| crystal | symmetry | system | method | work function [eV] |
|---|---|---|---|---|
| Ti3Ge (100) | Cmcm | film 9.0 angstroms in thickness | WC | 3.30 |